Computed values

Cs2MoO2S2 [C2/c] was studied in r2SCAN+rVV10, where its m*_h,∥c equals 1.4 m0 and its m_h* (∥ b) equals 1.5 m0.